formula  symmetry  method  average volume per atom [Å3/atom]
PuCu2Si2  I4/mmm  r2SCAN  15.8
Sr3Ni2Sn3  C2/m  r2SCAN  27.2
InVO2  C2/m  r²SCAN+U  13.0
Cl6IrNi  P-31c  r²SCAN+U+rVV10  21.6
MoV7  R-3m  r2SCAN  13.6
Br6InNiTl  P312  r²SCAN+U+rVV10  31.6
Ga2LaPdPt2  P-3m1  r2SCAN  18.8
Co4Ni2Rh3  C2/m  r2SCAN  12.0
Co5Cr2V  I4/mmm  r2SCAN  11.6
BaCl6HgRb2  P21/c  r²SCAN+rVV10  32.0
ordered Sn0.75Ge0.25Br2  R-3m  r²SCAN+rVV10  32.8
In5MgSn4  P4/mmm  r2SCAN  26.2
At2GeY2  R-3m  r²SCAN+rVV10  33.9
LiCa2CoN2  P42/mnm  r2SCAN  15.3
O12PaRb2W3  R-3m  r2SCAN  16.3
Li6Sr3Pb5  Immm  r2SCAN  26.0